Task: estimate the r2SCAN result for the point defect Ir_Y in C-type yttrium oxide (on the 8a site with 6 O neighbours at a mean 2.28 Å).
Answer: distance from the Ir atom to its nearest neighbour, O (charge +3) 1.97 Å, displacement of the Ir atom from the lattice site (charge +3) 0.00 Å, distance from the Ir atom to its nearest neighbour, O (charge +1) 2.07 Å, displacement of the Ir atom from the lattice site (charge +1) 0.00 Å, distance from the Ir atom to its nearest neighbour, O (charge -2) 2.17 Å and displacement of the Ir atom from the lattice site (charge -2) 0.20 Å

Task: estimate the DD-RSH-CAM result for the point defect Ir_Sn in rutile tin dioxide.
Answer: distance from the Ir atom to its nearest neighbour, O (charge +3) 1.89 Å, displacement of the Ir atom from the lattice site (charge +3) 0.01 Å, distance from the Ir atom to its nearest neighbour, O (charge +2) 1.86 Å, displacement of the Ir atom from the lattice site (charge +2) 0.11 Å, distance from the Ir atom to its nearest neighbour, O (charge +1) 1.94 Å and displacement of the Ir atom from the lattice site (charge +1) 0.01 Å